{"formula": "Ag₄Zr", "case": "thin film exposing the (001) face, roughly 14 Å in thickness, a {110} face of the cubic parent, outermost silver substituted with copper", "xc": "HSE12+SOC", "remark": "doubtful", "work function Φ [eV]": 3.6}
{"formula": "monoclinic AuGa₃Rh(110) slab", "sg": "C2/m", "case": "8.7 Å slab", "xc": "optB88-vdW", "work function Φ [eV]": 4.8}
{"formula": "Ti4CO5", "sg": "C2/m", "case": "(100) surface, 18.3 Å film", "xc": "HSE", "work function Φ [eV]": 3.1}
{"formula": "rhombohedral NiO₃Sn(0001) slab", "sg": "R3̄", "case": "9.2 Å slab", "xc": "GGA-PBEsol", "work function Φ [eV]": 5.0}
{"formula": "MgY2Au", "case": "(110) film, about 8 Å thick", "xc": "GGA-PBEsol", "work function Φ [eV]": 3.6}
{"formula": "cubic CuMg₂Ni(110) slab", "sg": "Fm3̄m", "case": "4.3 Å slab", "xc": "DFT-LDA", "work function Φ [eV]": 3.1}
{"formula": "tetragonal Ga₂MnPd(110) slab", "sg": "P4/mmm", "case": "5.9 Å slab", "xc": "HSE", "work function Φ [eV]": 4.6}
{"formula": "trigonal Pt₃Si₃Ti₂Zr(112̄0) slab", "sg": "P3m1", "case": "4.2 Å slab", "xc": "GGA-PBEsol", "work function Φ [eV]": 3.9}
{"formula": "GeO", "case": "F_O center in a sheet, 1/16 substitution", "xc": "r²SCAN+rVV10", "remark": "doubtful", "work function Φ [eV]": 4.5}
{"formula": "tetragonal AlSc₅Zn₄(101) slab", "sg": "P4/mmm", "case": "13.0 Å slab", "xc": "r²SCAN", "work function Φ [eV]": 3.6}
{"formula": "ZrGe", "sg": "Pnma", "case": "(110) surface, 5.1 Å film", "xc": "GGA-PBEsol", "work function Φ [eV]": 4.1}
{"formula": "tetragonal Cu₂La(100) slab", "sg": "I4₁/amd", "case": "11.9 Å slab", "xc": "HSE", "work function Φ [eV]": 3.1}